Ba8SrZn7As8F8 (space group I-4m2) / r2SCANh / net magnetic moment μ 0.00 μB/atom
La2O2Te (space group I4/mmm) / HSE06+D3 / net magnetic moment μ 0.00 μB/atom